| Crystal | Space group | Method | Energy of formation [eV/atom] |
|---|---|---|---|
| trigonal Nb2LiS4 | P-3m1 | DFT-r2SCAN | -1.4 |